formula & case & method & remark & result \\
\hline
a-La2O3/a-SiO2 stack & at interface 2 & HSE06 & one small model of the interface; this method missed its lab check & VBO, E_VBM(a-La2O3) − E_VBM(a-SiO2) 2.17 eV; conduction-band discontinuity ΔEc, amorphous SiO2 minus amorphous La2O3 0.58 eV \\
bilayer heterojunction with a PtSe2 top layer and a polar CuInP2Se6 bottom layer & PtSe2 on the polar layer's Cu-bearing face, √3×√3 on 1×1 cells twisted by 30°, polar layer strained to fit with its dipole pointing at the interface & HSE06 on r²SCAN+rVV10 geometries & not checked against measurements & VB offset (positive when the PtSe2 edge lies above the polar layer's) 0.131 eV; valence band maximum of PtSe2 relative to the vacuum level below the polar layer -6.277 eV; conduction band offset of PtSe2 relative to the polar layer -0.115 eV; conduction band minimum of PtSe2 relative to the vacuum level below the polar layer -4.341 eV \\
a stack of La-doped HfO2/SiO2 on Si(001) & interface 2, the first interface of SiO2 with HfO2 & TASK & one small model of the interface; the same calculation in HSE06 missed its lab check & VBO, E_VBM(a-SiO2) − E_VBM(a-HfO2) -1.37 eV; conduction-band discontinuity ΔEc, amorphous HfO2 minus amorphous SiO2 -1.81 eV \\
1L-WS2 on polar 1L-Ga2S3 (α-In2Se3 type) & (2×2)/(√3×√3)R30° supercell, polar layer strained to match, polarization pointing away from WS2 on its octahedral side & HSE06 on r²SCAN+rVV10 geometries & not checked against measurements & VB offset (positive when the WS2 edge lies above the polar layer's) 1.490 eV; valence band maximum of WS2 relative to the vacuum level below the polar layer -4.544 eV; conduction band offset of WS2 relative to the polar layer 1.203 eV; conduction band minimum of WS2 relative to the vacuum level below the polar layer -2.215 eV \\
monolayer HfSe2 on a polar monolayer of CuInP2Se6 & √3×√3 on 1×1 cells, rotated by 30°, the polar layer strained to fit, the polar layer's dipole away from HfSe2, which lies on its side without the Cu & HSE06 on r²SCAN+rVV10 geometries & not checked against measurements & VB offset (positive when the HfSe2 edge lies above the polar layer's) 0.426 eV; valence band maximum of HfSe2 relative to the vacuum level below the polar layer -5.718 eV; conduction band offset of HfSe2 relative to the polar layer -0.266 eV; conduction band minimum of HfSe2 relative to the vacuum level below the polar layer -4.437 eV \\
GeO2 film on Ge(001) & at interface 2 & HSE06 & one small model of the interface; this method missed its lab check & valence band offset, E_VBM(Ge) − E_VBM(a-GeO2) 3.17 eV; conduction band step going from Ge up to amorphous GeO2 1.35 eV \\
stack of amorphous Al2O3 on ZnO(11-20) & at interface 2 & HSE06 & one small model of the interface; this method missed its lab check & ΔEv (ZnO VBM − a-Al2O3 VBM) 0.61 eV; conduction-band discontinuity ΔEc, amorphous Al2O3 minus ZnO 2.31 eV \\
stack of amorphous Al2O3 on monolayer WSe2 & at interface 2 & HSE06+D3(BJ) & one small model of the interface; this method missed its lab check & valence band offset (VBM of monolayer WSe2 less that of amorphous Al2O3) 2.20 eV; conduction band offset (CBM of amorphous Al2O3 less that of monolayer WSe2) 1.49 eV \\